Simulation summary

compound	space group	system	theory	remark	result
YSc2In2N5	R3m, no. 160	+3% equibiaxial strain in (0001), other strain components zero	WC	-	m_e* 0.57 mₑ
GeBi2Te4	-	two-dimensional (2D) nanosheet, using the MnBi2Te4 cell parameters	vdW-DF	doubtful	computed lowest direct bandgap 1.174 eV
Pt2WGa	Fm-3m, no. 225	-	PBEsol	doubtful: the cell is unstable against strain in DFT	C11 178.9 GPa; C12 281.6 GPa; C44 27.91 GPa
In2BAl2As5	R3m	-	PBEsol	-	density ρ 4.821 g/cm³; average nearest-neighbor distance 2.381 Å; a 4.007 Å; cell parameter along the c axis 49.72 Å; average nearest-neighbor distance at the 4-coordinate B site 2.304 Å